First-principles data

[r2SCAN+rVV10] D03-ordered triiron aluminide: average DOS within approximately ±0.4 eV of the Fermi level = 0.760 states/eV per atom, spin polarization around the Fermi energy = -54.88 %, largest local magnetic moment (spin contribution) = 2.652 μ_B [measured: ordered moment 2.14 μB (ordered bcc, for Fe, Fe site with eight Fe neighbours)]
[DFT-HSE06] MnCoTe₂ (space group P-4m2) (remark: doubtful): total magnetic moment per atom = 0.5 μB/atom
[DFT (LDA)] CaYAgS₃ (space group C2/m), substitutional Bi on the S site (next to 4 Ag and 2 Y), 1 out of 18 (remark: doubtful: it includes the strain energy of another functional's geometry): substitution energy = 2.9 eV
[DFT-r2SCAN] linzhiite (iron disilicide), (101) slab, 4.8 Å thick film: γ_surf = 1.5 J m⁻²
[rev-vdW-DF2] η2-AlCu, substitutional Bi on the Al site (next to 5 Al and 6 Cu), 1 out of 15: average DOS within approximately ±0.4 eV of the Fermi level = 0.250 states/eV per atom
[r2SCAN+D3(BJ)-ATM] La3CuGeS7 (space group P63), Cl substituting for S (site 2 of 3), 1 in 14: substitution energy = 0.8 eV
[DFT-HSE06] Ca₂Au₄Ga₃Sn (space group P-4m2), neutral Au vacancy (site 2 of 3), 30-atom host supercell, chemical potentials taken from the elemental phases (remark: doubtful: it includes the strain energy of another functional's geometry): formation energy = 1.0 eV
[DFT (LDA)] MnRu₂As (space group Fm-3m), (110) slab, 4.2 Å thick film: total magnetic moment per atom = 0.7 μB/atom
[DFT-HSE06] CaAg₂SnS₄ (space group I-42m), (100) slab, 15.3 Å thick film: computed E_g = 2.3 eV
[r2SCAN+D3(BJ)] BaV₂F₁₂ (space group P1): enthalpy of formation = -3.2 eV per atom
[DFT-r2SCAN] CaAg2ZnF8 (space group C2/m), (010) surface, 10.3 Å film: γ_surf = 0.4 J m⁻²
[BEEF-vdW] Ti₃Co₂Cu (space group P-3m1), (10-10) slab, 14.5 Å thick film: total magnetic moment per atom = 0.0 μB/atom
[MACE-MPA-0 (machine-learned potential)] Zn₂SnGeO₆ (space group R3), substitutional Al on the Zn site (site 2 of 2), 1 out of 8: substitution energy = -3.5 eV
[DFT-r2SCAN] SrCa₅Ag₆ (space group P2/m), neutral Ag vacancy (next to 6 Ag, 6 Ca and 2 Sr), 24 atoms/cell: average outward breathing displacement of the defect's nearest neighbours = 0.012 Å, displacement d_max of the most displaced host atom = 0.093 Å
[EAM (force field)] Pd₅Au (space group Cmmm): lowest ω_opt(Γ) (< 0 if imaginary) = 98.17 cm⁻¹
[vdW-DF2] Ge2SnF8, sheet: CBM depth below vacuum = 4.0 eV